DFT results

We ran HSE on CdAuF5 (space group P-1) (remark: without LO-TO splitting) and found that its maximum zone-center phonon frequency (no LO-TO splitting) is 610 cm⁻¹.

When C8H10INO (space group P-1) is calculated with SevenNet-0+D3(BJ) (machine-learned potential) (remark: without LO-TO splitting), the maximum zone-center phonon frequency (no LO-TO splitting) is 3206 cm⁻¹.

When AgCu (space group R-3m) is calculated with MACE-MPA-0 (machine-learned potential) (remark: without LO-TO splitting), the maximum zone-center phonon frequency (no LO-TO splitting) is 191 cm⁻¹.

When InScAl2N4 (space group I-4m2) is calculated with MACE-MPA-0 (machine-learned potential) (remark: without LO-TO splitting), the maximum zone-center phonon frequency (no LO-TO splitting) is 570 cm⁻¹.

We ran DFT-LDA on Cs2SCl4Br2 (space group I4/mmm) (remark: without LO-TO splitting) and found that its maximum zone-center phonon frequency (no LO-TO splitting) is 357 cm⁻¹.

We ran PET-OMat-S (machine-learned potential) on Pt2Cu2Zn (space group R-3m) (remark: without LO-TO splitting) and found that its maximum zone-center phonon frequency (no LO-TO splitting) is 233 cm⁻¹.

When Ga2Al2NP3 (space group P3m1) is calculated with PET-OMat-S (machine-learned potential) (remark: without LO-TO splitting), the maximum zone-center phonon frequency (no LO-TO splitting) is 573 cm⁻¹.

When AgCu5 (space group P-3m1) is calculated with EAM (force field) (remark: without LO-TO splitting), the maximum zone-center phonon frequency (no LO-TO splitting) is 261 cm⁻¹.

When PdPtNiGa (space group P4/nmm) is calculated with MACE-MPA-0 (machine-learned potential) (remark: without LO-TO splitting), the maximum zone-center phonon frequency (no LO-TO splitting) is 210 cm⁻¹.

When Rb2MgHgF6 (space group Fm-3m) is calculated with PBEsol+D3 (remark: without LO-TO splitting), the maximum zone-center phonon frequency (no LO-TO splitting) is 497 cm⁻¹.

When CaAs2O4 (space group I4/mmm) is calculated with SevenNet-0 (machine-learned potential) (remark: without LO-TO splitting), the maximum zone-center phonon frequency (no LO-TO splitting) is 834 cm⁻¹.

We ran PET-OMat-S (machine-learned potential) on Ag2CuSn2 (space group C2/m) (remark: without LO-TO splitting) and found that its maximum zone-center phonon frequency (no LO-TO splitting) is 141 cm⁻¹.